[DFT (r2SCAN)] La12Ni6Sn [Im-3]: ω_p = 2.01 eV, rms electron group velocity at E_F = 1.96 ×10⁵ m/s, ρ_0λ product = 26.6 ×10⁻¹⁶ Ω m²
[r2SCAN+U] K2NpBr2Cl4 [I4/mmm]: heat of formation = -2.06 eV atom⁻¹